Relaxed structures from a DFT study of Si on C's site at the C core of the basal 90° Shockley partial in SiC (P63mc)

They can include metastable forms and reference structures, such as a clean host or a free molecule. Learned potentials proposed many of the starting structures, and made any amorphous part.

The defect in the dipole's cell (C447Si449), relaxed in r2SCAN:
896
Lattice="19.5527 -20.1928 -1.5565 17.7566 20.1928 1.5522 0 0 12.3107" pbc="T T T"
C 8.893 -5.517 -0.069
C 17.57 -17.965 -0.013
Si 19.358 -17.34 -0.008
C 19.447 -15.447 -0.009
Si 15.935 -14.796 -0.011
Si 21.235 -14.819 -0.01
C 15.968 -12.906 -0.011
C 21.279 -12.917 -0.012
Si 14.204 -12.278 -0.012
Si 19.508 -12.286 -0.011
Si 24.846 -12.299 -0.018
C 14.205 -10.406 -0.013
C 19.519 -10.394 -0.011
C 24.862 -10.389 -0.013
Si 12.429 -9.797 -0.015
Si 17.741 -9.766 -0.011
Si 28.433 -9.754 -0.015
Si 23.081 -9.749 -0.011
C 12.414 -7.925 -0.021
C 17.721 -7.874 -0.011
C 23.075 -7.84 -0.009
C 28.442 -7.826 -0.008
Si 8.885 -7.364 -0.038
Si 14.175 -7.292 -0.015
Si 19.49 -7.24 -0.01
Si 24.857 -7.193 -0.008
Si 30.235 -7.202 -0.016
C 14.138 -5.418 -0.013
C 19.439 -5.35 -0.009
C 24.83 -5.282 -0.003
C 30.261 -5.286 -0.02
Si 10.654 -4.911 -0.024
Si 5.409 -4.814 -0.023
Si 15.881 -4.754 -0.009
Si 21.203 -4.704 -0.009
Si 32.082 -4.688 -0.011
Si 26.619 -4.615 0.031
C 10.674 -3.085 -0.017
C 5.49 -2.926 -0.021
C 15.787 -2.863 -0.002
C 21.09 -2.81 -0.012
C 32.163 -2.783 -0.016
Si 14.005 -2.267 -0.001
Si 3.79 -2.235 0.009
Si 19.272 -2.198 -0.007
Si 24.644 -2.114 0.012
Si 30.375 -2.107 -0.028
C 13.811 -0.377 0.021
C 19.064 -0.313 -0.004
C 36.007 -0.303 -0.005
C 26.565 -2.682 0.092
C 4.051 -0.341 0.07
Si 12.024 0.213 0.058
Si 5.929 0.255 0.115
Si 27.169 0.537 0.371
Si 9.476 -0.058 1.146
C 8.076 -3.041 1.345
Si 25.08 0.535 1.404
Si 8.904 2.049 1.437
C 20.216 -17.978 1.534
Si 22.019 -17.358 1.54
C 22.108 -15.461 1.532
C 16.801 -15.432 1.527
Si 18.578 -14.807 1.528
Si 23.907 -14.84 1.528
C 13.324 -12.885 1.528
C 18.62 -12.911 1.527
C 23.948 -12.928 1.525
Si 16.854 -12.282 1.527
Si 22.173 -12.289 1.527
C 11.549 -10.415 1.525
C 16.859 -10.399 1.526
C 22.188 -10.389 1.528
C 27.538 -10.399 1.525
Si 9.773 -9.814 1.522
Si 15.084 -9.78 1.526
Si 20.406 -9.759 1.528
Si 25.758 -9.746 1.526
C 9.766 -7.951 1.509
C 15.065 -7.899 1.525
C 20.391 -7.86 1.529
C 25.762 -7.825 1.53
Si 11.533 -7.337 1.525
Si 16.826 -7.259 1.528
Si 22.166 -7.221 1.529
Si 27.549 -7.183 1.535
C 6.257 -5.46 1.513
C 11.517 -5.479 1.528
C 16.777 -5.375 1.53
C 22.12 -5.328 1.531
C 27.557 -5.264 1.547
Si 8.031 -4.889 1.451
Si 13.255 -4.807 1.527
Si 18.53 -4.727 1.531
Si 23.893 -4.673 1.534
Si 29.385 -4.654 1.533
C 2.889 -2.868 1.541
C 13.195 -2.924 1.539
C 18.42 -2.834 1.533
C 23.778 -2.779 1.536
C 29.455 -2.757 1.533
Si 6.378 -2.356 1.521
Si 11.43 -2.362 1.523
Si 16.62 -2.22 1.54
Si 21.942 -2.174 1.532
Si 33.116 -2.173 1.527
C 21.697 -0.292 1.53
C 33.357 -0.28 1.501
Si 19.899 0.328 1.54
Si 35.157 0.337 1.524
Si 29.924 0.394 1.524
C 19.731 2.221 1.541
Si 5.146 2.811 1.546
Si 10.956 2.822 1.531
Si 16.169 2.822 1.546
Si 21.473 2.865 1.539
Si 31.853 2.893 1.544
C 5.233 4.709 1.538
C 10.727 4.714 1.536
C 16.076 4.715 1.543
C 21.399 4.75 1.545
C 31.917 4.778 1.543
Si 7.037 5.328 1.512
Si 12.495 5.351 1.541
Si 17.845 5.357 1.543
Si 28.425 5.456 1.548
C 7.07 7.246 1.529
C 12.458 7.251 1.542
C 17.802 7.253 1.543
C 23.119 7.282 1.547
C 28.425 7.319 1.542
Si 10.657 7.861 1.539
Si 16.017 7.874 1.543
Si 21.343 7.887 1.544
Si 26.65 7.912 1.547
C 10.658 9.779 1.543
C 16.009 9.768 1.544
C 21.329 9.764 1.542
C 26.643 9.772 1.537
Si 14.231 10.407 1.544
Si 19.559 10.397 1.543
Si 24.867 10.379 1.539
C 24.866 12.245 1.533
C 14.253 12.312 1.547
C 19.572 12.288 1.544
Si 16.042 12.932 1.547
Si 21.348 12.898 1.541
C 16.097 14.826 1.549
C 21.39 14.781 1.542
Si 17.892 15.451 1.549
Si 27.662 -2.092 1.608
C 11.224 -0.495 1.577
C 1.34 -0.315 1.551
C 16.405 -0.334 1.557
Si 3.146 0.306 1.568
Si 14.587 0.28 1.58
C 3.329 2.199 1.552
C 14.402 2.176 1.551
C 30.08 2.287 1.558
C 24.911 2.386 1.551
Si 26.662 2.99 1.602
C 26.664 4.845 1.573
Si 23.148 5.403 1.551
C 18.004 17.348 1.555
Si 16.255 17.995 1.552
C 28.155 -0.239 1.738
C 6.752 -0.517 1.767
C 8.281 -0.593 2.493
Si 8.802 -2.402 2.914
Si 8.883 -7.348 3.043
C 8.879 -5.489 3.017
Si 10.622 -4.848 3.049
Si 24.685 -2.118 3.044
C 24.413 -0.236 3.001
C 30.818 -0.249 3.015
Si 22.557 0.361 3.049
C 17.564 -17.964 3.066
Si 19.353 -17.339 3.071
C 19.443 -15.446 3.068
Si 15.945 -14.782 3.067
Si 21.23 -14.817 3.068
C 15.974 -12.898 3.067
C 21.276 -12.915 3.066
Si 14.206 -12.28 3.068
Si 19.506 -12.285 3.067
Si 24.844 -12.294 3.064
C 14.206 -10.408 3.066
C 19.518 -10.394 3.067
C 24.862 -10.386 3.066
Si 12.432 -9.801 3.064
Si 17.74 -9.767 3.067
Si 28.433 -9.753 3.066
Si 23.08 -9.748 3.067
C 12.421 -7.934 3.059
C 17.72 -7.875 3.067
C 23.075 -7.839 3.068
C 28.443 -7.825 3.075
Si 14.176 -7.292 3.063
Si 19.489 -7.241 3.068
Si 24.858 -7.194 3.069
Si 30.236 -7.202 3.076
C 14.14 -5.417 3.065
C 19.437 -5.352 3.07
C 24.833 -5.285 3.069
C 30.263 -5.286 3.085
Si 5.412 -4.819 3.063
Si 15.88 -4.751 3.07
Si 21.201 -4.706 3.07
Si 32.089 -4.695 3.075
Si 26.623 -4.617 3.076
C 10.58 -2.957 3.052
C 5.5 -2.939 3.07
C 15.781 -2.858 3.077
C 21.084 -2.815 3.07
C 32.182 -2.801 3.079
C 26.573 -2.686 3.079
Si 13.993 -2.257 3.083
Si 3.786 -2.246 3.08
Si 19.269 -2.199 3.073
Si 30.413 -2.111 3.07
C 13.718 -0.374 3.137
C 3.967 -0.346 3.112
C 19.054 -0.316 3.072
C 35.996 -0.301 3.075
Si 0.497 0.322 3.094
Si 17.257 0.31 3.085
Si 32.56 0.361 3.052
C 11.729 2.113 3.12
C 5.97 2.15 3.115
C 17.081 2.204 3.083
C 22.357 2.247 3.081
C 32.704 2.255 3.077
C 27.525 2.376 3.148
Si 13.496 2.783 3.108
Si 18.833 2.844 3.079
Si 24.072 2.929 3.101
Si 34.477 2.871 3.077
Si 29.274 2.998 3.093
C 7.919 4.708 3.066
C 13.39 4.686 3.083
C 18.746 4.731 3.081
C 24.031 4.8 3.101
C 29.298 4.849 3.082
Si 9.757 5.289 3.072
Si 15.168 5.34 3.085
Si 20.504 5.374 3.082
Si 25.783 5.443 3.107
Si 31.067 5.434 3.082
C 9.755 7.217 3.078
C 15.128 7.243 3.083
C 20.465 7.263 3.082
C 25.769 7.309 3.09
Si 7.973 7.874 3.074
Si 13.34 7.872 3.085
Si 18.686 7.88 3.082
Si 23.994 7.902 3.085
Si 29.309 7.915 3.082
C 13.335 9.775 3.086
C 18.673 9.767 3.082
C 23.983 9.767 3.079
Si 11.554 10.424 3.083
Si 16.9 10.401 3.083
Si 22.211 10.389 3.08
C 11.569 12.347 3.086
C 16.92 12.3 3.085
C 22.217 12.269 3.079
Si 18.701 12.92 3.084
Si 23.991 12.864 3.072
Si 13.368 12.954 3.085
C 18.755 14.81 3.086
C 13.413 14.853 3.086
Si 20.54 15.429 3.084
Si 15.223 15.469 3.087
C 15.328 17.367 3.089
Si 18.911 17.981 3.095
Si 5.756 0.246 3.158
Si 11.842 0.204 3.178
Si 7.771 2.816 3.172
Si 27.875 0.564 3.443
Si 8.343 0.209 4.296
C 8.056 -3.029 4.504
Si 29.967 0.54 4.472
C 20.208 -17.976 4.612
Si 22.006 -17.353 4.62
C 22.103 -15.457 4.608
C 16.797 -15.434 4.606
Si 18.575 -14.807 4.607
Si 23.901 -14.835 4.605
C 13.321 -12.892 4.607
C 18.618 -12.911 4.606
C 23.943 -12.926 4.601
Si 16.853 -12.281 4.607
Si 22.17 -12.287 4.604
C 11.549 -10.415 4.603
C 16.858 -10.398 4.606
C 22.187 -10.387 4.605
C 27.539 -10.397 4.603
Si 9.773 -9.814 4.597
Si 15.084 -9.778 4.605
Si 20.406 -9.757 4.606
Si 25.759 -9.744 4.605
C 9.767 -7.951 4.582
C 15.064 -7.896 4.604
C 20.392 -7.857 4.607
C 25.761 -7.823 4.608
Si 11.531 -7.331 4.588
Si 16.825 -7.258 4.606
Si 22.169 -7.219 4.607
Si 27.545 -7.173 4.614
C 6.256 -5.468 4.596
C 11.512 -5.468 4.581
C 16.776 -5.373 4.609
C 22.127 -5.322 4.608
C 27.535 -5.24 4.626
Si 8.021 -4.883 4.559
Si 13.252 -4.805 4.601
Si 18.529 -4.727 4.609
Si 23.905 -4.666 4.607
Si 29.34 -4.602 4.61
C 2.891 -2.864 4.62
C 13.188 -2.925 4.609
C 18.417 -2.834 4.612
C 23.812 -2.764 4.599
C 29.337 -2.629 4.605
Si 11.42 -2.375 4.621
Si 6.381 -2.302 4.608
Si 16.619 -2.219 4.616
Si 21.954 -2.171 4.602
Si 33.127 -2.174 4.609
C 1.352 -0.316 4.643
C 16.416 -0.334 4.623
C 21.698 -0.292 4.579
C 33.357 -0.282 4.607
Si 14.609 0.283 4.64
Si 19.898 0.328 4.601
Si 35.154 0.338 4.618
Si 25.12 0.387 4.6
C 8.767 2.085 4.568
C 14.425 2.178 4.636
C 19.726 2.22 4.617
C 24.959 2.285 4.632
C 30.137 2.39 4.621
Si 10.682 2.686 4.602
Si 16.179 2.825 4.627
Si 21.467 2.866 4.617
Si 31.886 2.936 4.617
C 10.653 4.621 4.612
C 5.236 4.704 4.629
C 16.08 4.715 4.622
C 21.396 4.751 4.621
C 26.662 4.832 4.649
C 31.937 4.807 4.619
Si 7.04 5.34 4.616
Si 12.456 5.298 4.617
Si 17.847 5.358 4.621
Si 23.142 5.416 4.627
Si 28.425 5.445 4.631
C 12.436 7.219 4.618
C 7.068 7.253 4.618
C 17.803 7.253 4.621
C 23.115 7.29 4.624
C 28.425 7.313 4.623
Si 10.652 7.86 4.617
Si 16.018 7.873 4.622
Si 21.341 7.89 4.622
Si 26.651 7.911 4.626
C 10.658 9.778 4.62
C 16.009 9.768 4.622
C 21.328 9.767 4.62
C 26.643 9.77 4.615
Si 14.232 10.409 4.623
Si 19.558 10.398 4.621
Si 24.868 10.381 4.616
C 14.253 12.315 4.624
C 19.572 12.288 4.622
C 24.867 12.25 4.611
Si 16.042 12.933 4.624
Si 21.347 12.898 4.619
C 16.096 14.827 4.626
C 21.39 14.78 4.62
Si 17.892 15.453 4.626
C 18.003 17.351 4.632
Si 16.252 17.996 4.63
Si 27.381 -2.063 4.674
C 6.596 -0.403 4.691
Si 3.168 0.301 4.671
C 3.325 2.195 4.651
Si 5.138 2.795 4.661
Si 26.668 2.972 4.675
C 11.032 -0.542 4.828
C 26.894 -0.232 4.799
C 9.489 -0.561 5.51
Si 8.978 -2.395 5.968
C 17.564 -17.965 6.142
Si 19.35 -17.339 6.147
C 19.442 -15.446 6.146
Si 15.934 -14.796 6.145
Si 21.228 -14.816 6.146
C 15.967 -12.906 6.144
C 21.275 -12.914 6.143
Si 14.204 -12.278 6.144
Si 19.505 -12.284 6.144
Si 24.846 -12.298 6.138
C 14.204 -10.405 6.142
C 19.517 -10.393 6.144
C 24.863 -10.388 6.142
Si 12.429 -9.796 6.141
Si 17.74 -9.765 6.144
Si 28.434 -9.75 6.141
Si 23.08 -9.749 6.144
C 12.414 -7.923 6.135
C 17.722 -7.873 6.144
C 23.075 -7.839 6.146
C 28.444 -7.823 6.147
Si 8.885 -7.362 6.12
Si 14.173 -7.287 6.142
Si 19.49 -7.239 6.146
Si 24.858 -7.192 6.147
Si 30.236 -7.201 6.139
C 8.893 -5.515 6.092
C 14.134 -5.41 6.145
C 19.439 -5.35 6.147
C 30.262 -5.285 6.135
Si 10.648 -4.895 6.134
Si 5.409 -4.814 6.133
Si 15.878 -4.751 6.147
Si 21.203 -4.704 6.146
Si 32.082 -4.687 6.144
C 10.658 -3.064 6.143
C 5.49 -2.927 6.135
C 21.09 -2.809 6.144
C 32.163 -2.782 6.139
Si 19.272 -2.198 6.149
Si 30.375 -2.107 6.127
C 24.236 -0.261 6.103
C 30.639 -0.216 6.079
Si 22.493 0.351 6.129
Si 32.492 0.371 6.125
C 11.689 2.119 6.144
Si 7.939 2.726 6.126
C 7.946 4.656 6.136
Si 9.753 5.286 6.149
C 24.83 -5.282 6.152
Si 26.62 -4.615 6.187
C 15.779 -2.859 6.154
C 26.565 -2.682 6.247
Si 13.993 -2.258 6.155
Si 3.79 -2.237 6.165
Si 24.644 -2.114 6.167
C 13.79 -0.369 6.179
C 4.05 -0.343 6.227
C 19.063 -0.313 6.152
C 36.005 -0.303 6.151
Si 11.995 0.225 6.221
Si 0.491 0.324 6.169
Si 17.251 0.31 6.165
C 6.076 2.147 6.194
C 17.081 2.203 6.166
C 22.349 2.246 6.151
C 32.691 2.256 6.155
C 27.513 2.353 6.227
Si 13.471 2.792 6.155
Si 18.834 2.841 6.16
Si 24.067 2.934 6.154
Si 29.266 2.946 6.176
Si 34.471 2.868 6.158
C 13.383 4.687 6.157
C 18.746 4.729 6.16
C 24.029 4.802 6.159
C 29.291 4.818 6.168
Si 15.163 5.338 6.157
Si 20.504 5.373 6.161
Si 25.783 5.441 6.181
Si 31.061 5.423 6.16
C 9.755 7.216 6.154
C 15.125 7.241 6.159
C 20.465 7.262 6.161
C 25.769 7.307 6.167
Si 7.974 7.879 6.153
Si 13.335 7.861 6.157
Si 18.685 7.879 6.161
Si 23.994 7.902 6.162
Si 29.309 7.916 6.159
C 13.335 9.767 6.159
C 18.673 9.766 6.16
C 23.983 9.768 6.156
Si 11.556 10.418 6.16
Si 16.9 10.401 6.161
Si 22.211 10.389 6.158
C 11.575 12.335 6.164
C 16.92 12.3 6.162
C 22.217 12.268 6.157
Si 18.701 12.92 6.161
Si 23.991 12.861 6.152
Si 13.37 12.951 6.165
C 13.418 14.85 6.168
C 18.754 14.811 6.164
Si 20.54 15.431 6.162
Si 15.225 15.467 6.166
C 15.334 17.365 6.169
Si 18.912 17.981 6.175
Si 5.927 0.246 6.28
Si 27.169 0.537 6.526
Si 9.408 0.199 7.354
C 8.073 -3.034 7.513
Si 8.031 -4.884 7.609
Si 25.08 0.535 7.559
C 8.965 2.095 7.572
C 20.209 -17.977 7.685
Si 22.01 -17.356 7.686
C 22.103 -15.459 7.683
C 16.799 -15.432 7.683
Si 18.576 -14.806 7.684
Si 23.901 -14.837 7.674
C 13.324 -12.885 7.683
C 18.618 -12.91 7.683
C 23.943 -12.926 7.676
Si 16.853 -12.281 7.682
Si 22.17 -12.287 7.681
C 11.549 -10.416 7.68
C 16.858 -10.399 7.682
C 22.187 -10.387 7.683
C 27.54 -10.396 7.677
Si 9.773 -9.814 7.678
Si 15.084 -9.779 7.681
Si 20.405 -9.758 7.683
Si 25.759 -9.745 7.681
C 9.767 -7.951 7.664
C 15.065 -7.897 7.679
C 20.391 -7.859 7.684
C 25.762 -7.824 7.685
Si 11.532 -7.332 7.679
Si 16.825 -7.258 7.683
Si 22.167 -7.221 7.685
Si 27.55 -7.182 7.691
C 6.257 -5.459 7.669
C 11.513 -5.471 7.682
C 16.776 -5.373 7.685
C 22.12 -5.327 7.686
C 27.558 -5.264 7.703
Si 13.246 -4.793 7.682
Si 18.53 -4.726 7.686
Si 23.893 -4.673 7.689
Si 29.385 -4.653 7.688
C 2.887 -2.869 7.696
C 13.173 -2.901 7.694
C 18.418 -2.833 7.688
C 23.778 -2.779 7.691
C 29.455 -2.757 7.689
Si 6.374 -2.36 7.679
Si 11.4 -2.318 7.678
Si 16.617 -2.218 7.694
Si 21.942 -2.174 7.688
Si 33.116 -2.173 7.683
C 11.161 -0.426 7.743
C 1.34 -0.315 7.707
C 16.4 -0.332 7.711
C 21.698 -0.292 7.685
C 33.356 -0.281 7.656
Si 3.146 0.306 7.724
Si 14.579 0.282 7.734
Si 19.901 0.328 7.694
Si 35.155 0.337 7.68
Si 29.924 0.394 7.68
C 3.332 2.199 7.708
C 14.388 2.176 7.705
C 19.734 2.221 7.697
C 30.079 2.287 7.714
C 24.911 2.386 7.707
Si 5.16 2.804 7.703
Si 10.752 2.755 7.676
Si 16.161 2.821 7.701
Si 21.475 2.866 7.695
Si 31.853 2.893 7.699
C 5.235 4.708 7.694
C 10.685 4.66 7.69
C 16.071 4.712 7.698
C 21.4 4.75 7.7
C 26.664 4.845 7.729
C 31.917 4.778 7.698
Si 7.046 5.321 7.668
Si 12.469 5.315 7.697
Si 17.842 5.356 7.698
Si 23.149 5.404 7.706
Si 28.425 5.456 7.703
C 7.07 7.243 7.684
C 12.443 7.227 7.697
C 17.8 7.251 7.698
C 23.12 7.282 7.702
C 28.425 7.319 7.697
Si 10.653 7.857 7.695
Si 16.014 7.871 7.699
Si 21.343 7.887 7.699
Si 26.65 7.912 7.703
C 10.658 9.776 7.698
C 16.008 9.766 7.699
C 21.33 9.765 7.697
C 26.643 9.772 7.692
Si 14.23 10.404 7.7
Si 19.559 10.397 7.698
Si 24.867 10.38 7.694
C 24.867 12.247 7.689
C 14.253 12.311 7.702
C 19.573 12.288 7.699
Si 16.041 12.931 7.702
Si 21.348 12.899 7.697
C 16.096 14.825 7.704
C 21.39 14.781 7.698
Si 17.892 15.451 7.704
C 18.004 17.347 7.71
Si 16.255 17.995 7.708
Si 27.662 -2.092 7.763
Si 26.662 2.99 7.757
C 6.744 -0.523 7.913
C 28.155 -0.239 7.893
C 8.277 -0.535 8.621
Si 8.81 -2.367 9.056
Si 7.932 2.72 9.096
C 17.564 -17.964 9.222
Si 19.353 -17.339 9.225
C 19.443 -15.446 9.223
Si 15.945 -14.782 9.223
Si 21.23 -14.817 9.222
C 15.974 -12.898 9.223
C 21.276 -12.915 9.221
Si 14.206 -12.28 9.223
Si 19.506 -12.285 9.222
Si 24.844 -12.294 9.211
C 14.206 -10.408 9.221
C 19.518 -10.393 9.222
C 24.861 -10.386 9.219
Si 12.432 -9.801 9.218
Si 17.74 -9.767 9.222
Si 28.433 -9.753 9.221
Si 23.08 -9.748 9.222
C 12.421 -7.934 9.211
C 17.721 -7.875 9.222
C 23.075 -7.839 9.223
C 28.443 -7.825 9.23
Si 8.885 -7.35 9.197
Si 14.176 -7.29 9.216
Si 19.489 -7.24 9.223
Si 24.858 -7.194 9.224
Si 30.236 -7.202 9.232
C 8.882 -5.492 9.17
C 14.139 -5.414 9.215
C 19.437 -5.352 9.225
C 24.833 -5.285 9.225
C 30.263 -5.286 9.24
Si 5.409 -4.82 9.218
Si 10.621 -4.842 9.201
Si 15.879 -4.75 9.223
Si 21.201 -4.706 9.225
Si 32.088 -4.695 9.23
Si 26.623 -4.617 9.231
C 5.495 -2.941 9.226
C 10.579 -2.947 9.208
C 15.779 -2.856 9.23
C 21.084 -2.815 9.225
C 32.182 -2.801 9.234
C 26.573 -2.686 9.234
Si 13.99 -2.254 9.236
Si 3.784 -2.246 9.235
Si 19.269 -2.199 9.227
Si 24.685 -2.118 9.2
Si 30.412 -2.111 9.226
C 19.054 -0.316 9.226
C 35.995 -0.301 9.23
C 24.413 -0.236 9.156
C 30.817 -0.249 9.17
Si 0.495 0.323 9.248
Si 17.257 0.31 9.237
Si 22.558 0.361 9.204
Si 32.56 0.361 9.208
C 6.048 2.136 9.22
C 11.665 2.114 9.246
C 17.083 2.204 9.233
C 22.358 2.247 9.236
C 32.703 2.255 9.233
Si 13.459 2.779 9.245
Si 18.834 2.844 9.232
Si 34.475 2.871 9.233
Si 29.274 2.997 9.248
C 7.943 4.652 9.18
C 13.379 4.68 9.238
C 18.746 4.731 9.235
C 29.298 4.849 9.238
Si 9.753 5.282 9.223
Si 15.16 5.335 9.238
Si 20.504 5.374 9.237
Si 31.067 5.434 9.237
C 9.754 7.213 9.233
C 15.123 7.239 9.238
C 20.465 7.263 9.237
C 25.77 7.309 9.245
Si 7.974 7.88 9.222
Si 13.334 7.862 9.238
Si 18.686 7.879 9.236
Si 23.994 7.902 9.24
Si 29.309 7.914 9.237
C 13.333 9.769 9.239
C 18.673 9.766 9.237
C 23.983 9.768 9.234
Si 11.554 10.422 9.238
Si 16.9 10.401 9.238
Si 22.212 10.39 9.236
C 11.57 12.347 9.241
C 16.92 12.299 9.24
C 22.217 12.27 9.235
Si 18.701 12.919 9.239
Si 23.991 12.865 9.228
Si 13.368 12.954 9.24
C 18.754 14.809 9.242
C 13.412 14.853 9.241
Si 20.539 15.428 9.239
Si 15.222 15.468 9.243
C 15.327 17.367 9.244
Si 18.91 17.981 9.25
C 13.712 -0.37 9.291
C 3.97 -0.347 9.266
Si 5.765 0.242 9.302
Si 11.835 0.21 9.336
C 27.525 2.376 9.304
Si 24.073 2.929 9.256
C 24.032 4.8 9.256
Si 25.783 5.443 9.262
Si 27.875 0.564 9.599
Si 8.349 0.202 10.441
C 8.047 -3.039 10.632
Si 29.967 0.539 10.628
C 8.783 2.079 10.6
C 9.768 -7.953 10.736
Si 11.532 -7.334 10.741
C 11.515 -5.472 10.731
Si 8.017 -4.89 10.702
C 21.698 -0.292 10.734
Si 7.039 5.341 10.723
C 7.067 7.255 10.749
C 20.215 -17.976 10.763
Si 22.016 -17.354 10.764
C 22.108 -15.459 10.759
C 16.799 -15.435 10.762
Si 18.577 -14.808 10.763
Si 23.906 -14.838 10.751
C 13.321 -12.892 10.762
C 18.619 -12.912 10.762
C 23.948 -12.927 10.753
Si 16.854 -12.282 10.762
Si 22.172 -12.289 10.758
C 11.55 -10.416 10.757
C 16.859 -10.399 10.761
C 22.188 -10.388 10.76
C 27.537 -10.401 10.756
Si 9.774 -9.815 10.752
Si 15.084 -9.779 10.759
Si 20.406 -9.758 10.761
Si 25.758 -9.745 10.759
C 15.065 -7.896 10.757
C 20.393 -7.858 10.762
C 25.761 -7.823 10.764
Si 16.825 -7.259 10.76
Si 22.169 -7.219 10.763
Si 27.545 -7.174 10.769
C 6.253 -5.472 10.75
C 16.776 -5.374 10.762
C 22.127 -5.322 10.763
C 27.535 -5.24 10.781
Si 13.257 -4.811 10.755
Si 18.53 -4.727 10.764
Si 23.904 -4.666 10.762
Si 29.34 -4.602 10.765
C 2.89 -2.863 10.776
C 13.2 -2.934 10.763
C 18.419 -2.835 10.766
C 23.812 -2.764 10.754
C 29.337 -2.629 10.761
Si 11.437 -2.386 10.773
Si 6.378 -2.304 10.762
Si 16.621 -2.22 10.769
Si 21.953 -2.172 10.757
Si 33.127 -2.174 10.765
Si 27.381 -2.063 10.829
C 6.603 -0.405 10.844
C 1.353 -0.316 10.796
C 16.42 -0.334 10.775
C 33.357 -0.282 10.763
Si 3.17 0.302 10.82
Si 14.614 0.283 10.789
Si 19.898 0.328 10.756
Si 35.154 0.338 10.773
Si 25.12 0.387 10.755
C 3.326 2.195 10.777
C 14.426 2.178 10.767
C 19.726 2.22 10.771
C 24.958 2.285 10.788
C 30.137 2.389 10.777
Si 10.684 2.682 10.762
Si 5.14 2.795 10.759
Si 16.18 2.825 10.77
Si 21.466 2.865 10.772
Si 31.886 2.936 10.774
Si 26.668 2.972 10.831
C 10.653 4.618 10.771
C 5.235 4.704 10.763
C 16.08 4.715 10.773
C 21.396 4.751 10.776
C 26.662 4.832 10.804
C 31.937 4.807 10.775
Si 12.456 5.297 10.775
Si 17.847 5.358 10.774
Si 23.142 5.416 10.782
Si 28.425 5.445 10.786
C 12.436 7.219 10.776
C 17.803 7.253 10.775
C 23.115 7.29 10.779
C 28.425 7.312 10.778
Si 10.652 7.859 10.772
Si 16.018 7.873 10.774
Si 21.341 7.89 10.776
Si 26.651 7.911 10.781
C 10.658 9.778 10.775
C 16.009 9.768 10.776
C 21.328 9.766 10.774
C 26.643 9.77 10.77
Si 14.232 10.409 10.775
Si 19.558 10.397 10.776
Si 24.868 10.381 10.771
C 14.253 12.315 10.778
C 19.571 12.287 10.777
C 24.867 12.25 10.766
Si 16.042 12.933 10.778
Si 21.346 12.898 10.775
C 16.096 14.827 10.781
C 21.388 14.779 10.776
Si 17.892 15.452 10.781
C 18.002 17.351 10.787
Si 16.251 17.995 10.785
C 11.058 -0.561 10.974
C 26.894 -0.232 10.955
C 9.52 -0.642 11.585
Si 8.988 -2.445 12.086
Si 7.796 2.817 12.051
C 30.64 -0.216 12.235
C 24.235 -0.261 12.259
Si 0.493 0.324 12.323
Si 17.252 0.309 12.319
Si 22.492 0.351 12.284
Si 32.493 0.371 12.28
C 11.757 2.113 12.276
C 6.005 2.16 12.299
C 17.079 2.203 12.316
C 22.348 2.246 12.307
C 32.692 2.256 12.311
Si 13.508 2.796 12.294
Si 18.833 2.841 12.313
Si 24.067 2.934 12.31
Si 29.266 2.946 12.331
Si 34.473 2.868 12.314
C 7.923 4.713 12.251
C 13.396 4.694 12.311
C 18.746 4.73 12.314
C 24.028 4.802 12.314
C 29.291 4.818 12.324
Si 9.757 5.289 12.301
Si 15.171 5.343 12.31
Si 20.504 5.373 12.315
Si 25.782 5.441 12.336
Si 31.06 5.423 12.315
C 9.756 7.218 12.309
C 15.13 7.245 12.313
C 20.465 7.262 12.316
C 25.769 7.307 12.322
Si 7.973 7.873 12.301
Si 13.341 7.87 12.31
Si 18.686 7.88 12.315
Si 23.994 7.901 12.318
Si 29.309 7.916 12.314
C 13.337 9.773 12.312
C 18.673 9.766 12.315
C 23.983 9.767 12.311
Si 11.556 10.419 12.315
Si 16.9 10.401 12.315
Si 22.211 10.388 12.313
C 11.575 12.336 12.319
C 16.919 12.3 12.317
C 22.215 12.267 12.312
Si 18.701 12.92 12.316
Si 23.989 12.858 12.307
Si 13.37 12.951 12.319
C 13.418 14.85 12.323
C 18.754 14.81 12.319
Si 20.54 15.431 12.318
Si 15.226 15.467 12.321
C 15.334 17.365 12.325
Si 18.911 17.981 12.329
C 27.513 2.353 12.383
